Calculated properties

compound & space group & system & functional & remark & result \\
\hline
uncovered (111) face of iridium & - & band of the symmetric C-H stretch of CH2 bonded to C and Ir (mixed with the antisymmetric C-H stretch of CH3 bonded to C; one mode per cell) at the reacting site before the step Et* + H* → C2H6 (earlier: C2H6 dissociates at a bond to H), simulation cell of 1.0 nm² & r2SCAN+rVV10 & such values missed their lab check in r2SCAN+rVV10 & ω_harm 3010 cm⁻¹; 0→1 transition wavenumber (Morse oscillator estimate) 2873 cm⁻¹; ν̃_harm with H replaced by ²H 2188 cm⁻¹ \\
zero-bias MIM junction of FE ZrO2(001) (Pca2_1) with W(110) on both sides & - & 8 cation planes thick, bcc W strained to fit the film, abrupt single-domain model, polarization counted from cubic fluorite, with 1/2 F added for each outermost cation at its top interface, polarized toward the top interface & RPBE on r2SCAN+rVV10 geometries & not checked against measurements & out-of-plane electric field Ez inside the film (negative if antiparallel to P) 0.9 MV/cm \\
bond-breaking step HCOOH* → HCOO* + hydrogen adatom on molybdenum (321) with a preadsorbed N(CH3)2 density of 3.6 nm⁻² & - & A = 1.11 nm² & harmonic transition-state theory on RPBE//rev-vdW-DF2 & any barrier to entering the layer is left out & log10 of the reactive sticking coefficient at 300 °C, neglecting site blocking by the layer -7.2 \\
a Ga dangling bond (backed by three N) near the interface of Al2O3 on Al0.25Ga0.75N(0001) & - & 0.9 Å into the Al0.25Ga0.75N from interface 1, the Ga face, (0001), of Al0.25Ga0.75N against Al2O3, total charge 0, reaction: among the atoms of Ga-F + H2O, a step that breaks Ga-F, O-Al, Al-F and O-H and forms O-H, Al-O and Al-F & r2SCAN+rVV10 & one path at one site in one model; a more direct path may be much lower; not checked against measurements & reverse barrier 1.02 eV \\
hydroxylated MgO(111) surface (13.1 bridging OH per nm²) after adsorption of 6.6 HCl per nm² & - & removal of one surface atom as H2O(g), cell area 0.92 nm² & HSE06//r2SCAN+rVV10 & not checked against measurements; a rebuilt layer, which a real surface needn't reach; an upper bound & minimum removal energy over the sites sampled, any ligands coming from the surface 1.30 eV \\
bare Ni(111) & - & reaction H2O → OH* + H* (dissociative adsorption), 0.83 nm² cell & r2SCAN+rVV10 & this method missed its lab check on barriers & activation barrier from the adsorbed state 1.00 eV; transition-state energy relative to the separated reactants 0.41 eV; reverse barrier 1.65 eV \\
alpha-Al2O3 & R-3c & Mg on Al's site next to Zr on Al's site, charge -1, spin 1/2, about C1 symmetry, nucleus: O with 3 Al at 1.80 to 1.95 Å and 1 Zr at 2.09 Å, 2.09 Å from the atom with the most spin & DFT-HSE06 & - & principal component of A(¹⁷O) with the smallest absolute value 5.92 MHz; intermediate-magnitude principal value of the ¹⁷O hyperfine tensor 6.31 MHz; ¹⁷O HFC principal value Aii (greatest in magnitude) -11.5 MHz; core spin-polarisation contribution to A_iso(¹⁷O) 2.97 MHz \\
silanol-terminated SiO2 (α-cristobalite, (101) face) with 4.9 single ≡Si–OH sites per nm² & - & C atom (in a molecule with no bond to the surface; bonded to 2 H, C and As; one of 3 alike) of intact adsorbed AsEt3, adsorbate coverage of 0.61 per nm² & PBEsol ΔSCF on r2SCAN+rVV10 geometries & not checked against measurements & core-level C 1s binding-energy shift (relative to C bonded to 2 H, C and As in gaseous AsEt3) -0.03 eV \\
inverse spinel dizinc stannate & P4122, no. 91 & Ce incorporated on the Sn sublattice, chemical potentials referenced to the elemental phases & rev-vdW-DF2 with HSE06 band edges & not checked against measurements & formation energy (EF = Eg/2) -3.63 eV; q minimizing the formation energy E_f(q) at EF = Eg/2 above the VBM 0.00 e \\
amorphous In-Ga-Zn oxide (In:Ga:Zn = 1:3:6) & - & O atom (bonded to 2 Ga and 2 Zn; 3.44 Å from the defect) at an O vacancy (charge 0; the missing O was bonded to 1 Ga and 3 Zn; nearest metals Ga at 1.6 Å, Zn at 1.7 Å, Zn at 1.8 Å, Zn at 2.7 Å and Zn at 3.0 Å) & DFT-r2SCAN & not checked against measurements; a learned potential made the glass; with the core hole its sign may differ & O 1s BE shift (initial state only) vs. mean O BE of the defect-free film 0.62 eV; defect-induced initial-state shift in the O 1s binding energy of the same atom -0.10 eV \\
reactant-side complex (gas-phase ligand exchange, HfH3Cl + AlH3 → HfH4 + AlH2Cl) & - & S = 0 & PBE0-D3(BJ)//ωB97X-D3(BJ) & not checked against measurements & enthalpy change from the free reactants at 298 K -191.1 kJ/mol \\
clean NiAl(110) surface & - & ordered monolayer of the phosphonic acid C11H25O4P (R-PO(OH)2 → RPO3H* + ½ H2, R = 11-hydroxyundecyl), 2-molecule cell, 3.46 molecules/nm² & r2SCAN+rVV10 on rev-vdW-DF2 geometries & this kind of calculation missed its lab check; such changes were mostly too negative & work function difference (coated minus uncoated) -1.32 eV \\
first transition state in the aqueous cleavage of the Si-N bond of Si(OSiH3)(NH2)2-NHSiH3 (a cluster model of silicon oxynitride) by two HF & - & 3 further explicit waters, etchant at 1 mol/L, its parts already together, associative path; at this point: Si-F forms & B3LYP-D4/C-PCM & - & d(Si–N) for the bond to the leaving group 1.700 Å; absolute value of the imaginary frequency 93 cm⁻¹; forming Si–F bond distance 2.409 Å; angle between the forming bond and the leaving-group bond 80 degrees \\
otherwise hydrogen-covered, 2×1-reconstructed (001) surface of silicon & - & reaction Br* + H* → HBr(g) (recombinative desorption) at facing atoms of two dimer rows (Si-Br and Ge-H), simulation cell of area 2.36 nm² & r2SCAN+rVV10 & this method missed its lab check on barriers; no saddle was found & Ea 2.98 eV \\
bixbyite diindium trioxide & - & pair made of Ga incorporated on the In sublattice and Mg incorporated on the In sublattice, charge 0, spin 1/2, on the In site with 6 O at a mean 2.18 Å and the In site with 6 O at a mean 2.19 Å, about C1 symmetry, nucleus: Ga with 6 O at 2.00 to 2.15 Å, part of the defect, 2.15 Å from the atom with the most spin & PBEsol on HSE06 geometries & a lower, rearranged state exists; the isotropic part lacks core polarization & A_iso(⁶⁹Ga) -46.0 MHz; dipolar hyperfine coupling T(⁶⁹Ga) (A∥ = A_iso + 2T) -0.58 MHz \\
hydroxyl-terminated monoclinic HfO2(-111) with 2.3 terminal and 2.3 bridged OH per nm² & - & band of the C-C stretch of CH3 bonded to C (2 modes per cell) at the reacting site after the step O-H* + GaEt3 → O-GaEt2* + C2H6, simulation cell of 1.3 nm² & r2SCAN+rVV10 & not checked against measurements; the product may have lower forms & absolute IR intensity A per cell (E-field perpendicular to the surface) 0.2 km/mol \\